DFT results

With LAK, we obtain for Zr4NiCu in P4/mmm, #123 (remark: doubtful: it includes the strain energy of another functional's geometry) an enthalpy of formation of -0.13 eV atom⁻¹.
With r²SCAN, we obtain for Cd6S3SeTe2 in C2/m, #12 an enthalpy of formation of -0.57 eV atom⁻¹.
With GGA-PBEsol, we obtain for Hf5Ga2C3 in R-3m, #166 an enthalpy of formation of -0.87 eV atom⁻¹.
With r²SCAN+rVV10, we obtain for Sc3NiCu2 in Cmmm, #65 an enthalpy of formation of -0.35 eV atom⁻¹.
Calculations on In6PAs5 in P3m1 with GGA-PBEsol yield an enthalpy of formation of -0.18 eV atom⁻¹.
Calculations on Ba3OSe2 in P-3m1, #164 with OFR2 yield an enthalpy of formation of -2.26 eV atom⁻¹.
With GGA-PBEsol, we obtain for HfZr4Au in P4/mmm, #123 an enthalpy of formation of -0.20 eV atom⁻¹.
Calculations on Mn2AlGe in I4mm, #107 with PET-OMat-S (machine-learned potential) yield an enthalpy of formation of -0.18 eV atom⁻¹.
Calculations on La4Pt4MgCd in C2/m with GGA-PBEsol yield an enthalpy of formation of -0.89 eV atom⁻¹.
With HSE06, we obtain for LiRh2Ga in Fm-3m, #225 an enthalpy of formation of -0.69 eV atom⁻¹.
Calculations on ZnIn2Te2Se2 in C2 with GGA-PBEsol yield an enthalpy of formation of -0.43 eV atom⁻¹.
With r²SCAN, we obtain for ZrTiN2 in Pmmn an enthalpy of formation of -1.89 eV atom⁻¹.
With LDA, we obtain for Ni3CuSi2 in P6/mmm, #191 an enthalpy of formation of -0.25 eV atom⁻¹.
With GGA-PBEsol, we obtain for ZnCd2Se3 in Cc, #9 an enthalpy of formation of -0.60 eV atom⁻¹.
Calculations on CsKAuP in P21/m with r²SCAN yield an enthalpy of formation of -0.58 eV atom⁻¹.
With r²SCAN+SOC, we obtain for ordered Al2Sb0.5P0.5Bi in I-4, #82 (remark: doubtful: it includes the strain energy of another functional's geometry) an enthalpy of formation of -0.19 eV atom⁻¹.
Calculations on Ti2Ge in P4/nmm, #129 with r²SCAN+rVV10 yield an enthalpy of formation of -0.67 eV atom⁻¹.
Calculations on Rb3AgBr2 in I4/mmm, #139 with HSE06 yield an enthalpy of formation of -1.22 eV atom⁻¹.
With MACE-MPA-0 (machine-learned potential), we obtain for TiWPtCu in Pmmm (remark: doubtful: it relaxed to a cell whose proportions differ from the given one's by over 8%) an enthalpy of formation of -0.23 eV atom⁻¹.
With r²SCAN, we obtain for BaHOAt in C2/m, #12 an enthalpy of formation of -2.07 eV atom⁻¹.
With LDA, we obtain for FeNiCu2 in P4mm, #99 (remark: doubtful: it includes the strain energy of another functional's geometry) an enthalpy of formation of 0.07 eV atom⁻¹.
With LDA, we obtain for AgPdCuSn in I-4m2, #119 an enthalpy of formation of -0.17 eV atom⁻¹.
Calculations on Ta2V4CN2 in C2, #5 with GGA-PBEsol yield an enthalpy of formation of -0.89 eV atom⁻¹.
With GGA-PBEsol, we obtain for ordered Na0.5Li0.5BeP in P-3m1, #164 an enthalpy of formation of -0.50 eV atom⁻¹.
Calculations on Mg2Zn3SeTe4 in R3m with r²SCAN yield an enthalpy of formation of -0.83 eV atom⁻¹.
Calculations on CuHg2GaSe4 in I-42m, #121 with r²SCAN yield an enthalpy of formation of -0.40 eV atom⁻¹.
Calculations on AgAuSn4Bi6 in P1, #1 with r²SCAN+rVV10 yield an enthalpy of formation of 0.16 eV atom⁻¹.
Calculations on RhCoP in P4/nmm, #129 with r²SCAN+rVV10 yield an enthalpy of formation of -0.62 eV atom⁻¹.
With PET-OMAD-S (machine-learned potential), we obtain for Ga3Al4P3As4 in R3m, #160 an enthalpy of formation of -0.42 eV atom⁻¹.
With r²SCAN+D3(BJ)-ATM+SOC, we obtain for VRh2Ag in Ama2 an enthalpy of formation of -0.05 eV atom⁻¹.
Calculations on BaGa2Te4 in Cccm, #66 with r²SCAN+SOC yield an enthalpy of formation of -0.94 eV atom⁻¹.
Calculations on BaCuGaGe2 in I-4m2, #119 with optPBE-vdW yield an enthalpy of formation of -0.37 eV atom⁻¹.